Computed values

r²SCAN run on orthorhombic Ni5In [Cmmm, No. 65] finished: computed electronic band gap = 0.00 eV
GGA-PBEsol run on tetragonal Ag2Al [P4/nmm, No. 129] finished: computed electronic band gap = 0.00 eV
LDA run on NiAgCu2Al6 [P3m1], (11-20) surface, 6.2 Å film finished: computed electronic band gap = 0.00 eV
mBEEF run on teepleite (Na2H4BO4Cl) finished: computed electronic band gap = 5.86 eV
r²SCAN run on monoclinic BeCuSeTe [Cc, No. 9] finished: computed electronic band gap = 0.00 eV
HSE run on Tl2Se5, (010)-oriented film, about 12 Å thick, with S for the outermost Se finished: computed electronic band gap = 0.80 eV
HISS run on tetragonal Y2Pd2In (100) [P4/mbm, No. 127], 11.5 Å film finished: computed electronic band gap = 0.00 eV
HISS run on trigonal Sn3Ge4C (11-20) [P3m1, No. 156], 4.0 Å film finished: computed electronic band gap = 0.00 eV
v2-sregTM run on orthorhombic Rh3Ni (110) [Pmmm, No. 47], 6.5 Å film finished: computed electronic band gap = 0.00 eV
HSE run on orthorhombic La3As2S (100) [Immm, No. 71], 8.5 Å film finished: computed electronic band gap = 0.00 eV
HISS run on tetragonal RaBe2P2 (100) [I4/mmm, No. 139], 7.5 Å film finished: computed electronic band gap = 1.03 eV
HSE run on YBiSe [P4/nmm] (remark: doubtful) finished: computed electronic band gap = 0.35 eV
HSE run on monoclinic Rb2MoO2S2 (001) [C2/c, No. 15], 12.7 Å film finished: computed electronic band gap = 3.36 eV
PBEsol+DMFT run on tetragonal Sc4TiIr5 (110) [P4/mmm, No. 123], 4.4 Å film finished: computed electronic band gap = 0.00 eV
HSE run on Hf3NbAl2C2 [P3m1], (11-20) surface, 6.4 Å film finished: computed electronic band gap = 0.00 eV
HSE run on tetragonal Hf4FeSi [P4/mcc, No. 124] finished: computed electronic band gap = 0.00 eV
HISS run on tetragonal ScGe (scandium monogermanide) [I41/amd, No. 141], (101) surface, 7.6 Å film finished: computed electronic band gap = 0.00 eV
GGA-PBEsol run on cubic AuSnSb [F-43m, No. 216] finished: computed electronic band gap = 0.00 eV
GGA-PBEsol run on Ag5Al, (10-10)-oriented film, about 9 Å thick ({11-20} on the underlying hexagonal axes), with Cu for the outermost Ag finished: computed electronic band gap = 0.00 eV
r²SCAN+SOC run on cubic TiV2Mo (110) [Fm-3m, No. 225], 4.3 Å film finished: computed electronic band gap = 0.00 eV
HSE run on Cd4Hg2SeSTe4 [C222] finished: computed electronic band gap = 0.78 eV
PBEsol+DMFT run on Gd3CuO6 [P-1] (remark: 4f levels left out) finished: computed electronic band gap = 1.21 eV
HSE06+D3 run on YZnPS [R-3m], sheet, 2 layers finished: computed electronic band gap = 1.87 eV
GGA-PBEsol run on monoclinic La5Ir2 (001) [C2/c, No. 15], 3.6 Å film finished: computed electronic band gap = 0.00 eV
HSE run on rhombohedral Ge3Te4 [R-3m, No. 166], two-dimensional crystal, 1 layer finished: computed electronic band gap = 0.00 eV
TASK run on InGaSeTe [P3m1], sheet, 1 layer finished: computed electronic band gap = 1.38 eV
GAM run on tetragonal CaZr4Zn5 (101) [P4/mmm, No. 123], 13.2 Å film finished: computed electronic band gap = 0.00 eV
HSE run on monoclinic RhCo3Ni2Al6 [C2/m, No. 12] finished: computed electronic band gap = 0.00 eV
HSE run on tetragonal LaRhPF (100) [P4/nmm, No. 129], 7.8 Å film finished: computed electronic band gap = 0.00 eV
HISS run on monoclinic Ta2W2S7Se [Cm, No. 8], two-dimensional crystal, 1 layer finished: computed electronic band gap = 0.56 eV
HSE run on BaMg3 [P63/mmc] finished: computed electronic band gap = 0.00 eV
r²SCAN+SOC run on AuCuAg2 [P4/mmm] finished: computed electronic band gap = 0.00 eV